Hf2InAl (P4/mmm)
functional: r²SCAN
elastic constant C33: 178.5 GPa
elastic constant C44: 82.93 GPa
Poisson's ratio (Hill average): 0.276
longitudinal speed of sound in a polycrystal: 4.276 km/s
transverse speed of sound in a polycrystal: 2.377 km/s
elastic Debye temperature: 290.7 K

Ti8Al7Ge (Fmmm), middle pair
functional: r2SCAN+SOC
remark: doubtful: it includes the strain energy of another functional's geometry
interaction energy of the pair (negative for attraction): 0.047 eV

Pd8SnSb2 (C2/m), (110) face, 7.8 Å film
functional: HSE
calculated band gap: 0.00 eV

PdNiSb (F-43m)
functional: DFT-LDA
density of states within about 0.2 eV of the Fermi level: 0.646 states/eV per atom
mean Fermi velocity: 6.643 10⁵ m/s

Sc5ZrRu6 (Immm), (001) surface, 20.2 Å film
functional: PET-OMAD-S (machine-learned potential)
surface energy: 2.01 J/m2

Y2Pt2In3 (C2/m)
functional: v2-sregTM
density of states within about 0.2 eV of the Fermi level: 0.702 states/eV per atom

Cu2MoSe4 (P-42m), sheet, 2 layers
functional: optPBE-vdW
ionization energy: 5.40 eV

Cs2AgAuCl2Br4 (I4/mmm), Se substituting for Cl, 1 in 8
functional: GGA-PBEsol
remark: doubtful
substitution energy: 2.34 eV

Cs2MgBr4 (I4/mmm)
functional: MACE-MPA-0+D3(BJ) (machine-learned potential)
volume: 36.5 Å³/atom

Zr8Au4Zn3Hg (Immm)
functional: GGA-PBEsol
energy of formation: -0.41 eV/atom

ZrB2 (P-3m1), substitutional Sc impurity at the Zr site, 1 in 18
functional: DFT-LDA
remark: doubtful: it includes the strain energy of another functional's geometry
substitution energy: 0.15 eV

YFeF6 (Fm-3m), (001) face, 4.1 Å film
functional: r²SCAN
ionization energy: 6.83 eV

BaTeI (Immm), (010) surface, 9.7 Å film
functional: HSE
electron affinity: 3.18 eV

Nb3Cr (Fm-3m), (110) face, 11.2 Å film
functional: r2SCAN+SOC
density of states within about 0.2 eV of the Fermi level: 1.180 states/eV per atom

Zn2SnO4 (Cmmm), (110) face, 14.4 Å film
functional: HSE
mean distance to the nearest neighbour: 1.947 Å
distance between the film's outermost nuclei: 12.21 Å
shortest distance between two atoms: 1.890 Å

FeCo3 (I4/mmm), neutral Fe vacancy, 32-atom cell
functional: GGA-PBEsol
mean outward shift of the defect site's first shell of neighbours: -0.049 Å
largest shift of a host atom: 0.053 Å